First-principles data

crystal & space group & case & method & calculated band gap [eV] \\
\hline
InAl$_3$P$_3$Sb & Pmm2, #25 & - & HSE06@PBE & 1.5 \\
Sc$_8$Mn$_3$SnN$_2$ & Amm2, #38 & keeping the Sc$_8$SnGe$_3$N$_2$ lattice & HSE06 & 0.0 \\
GaBP$_2$ & P3m1, #156 & +1.6% (11$\bar{2}$0) biaxial strain & M08-HX & 2.9 \\
Pb$_2$ZnHgTe$_4$ & Cmmm, #65 & - & PBEsol & 0.0 \\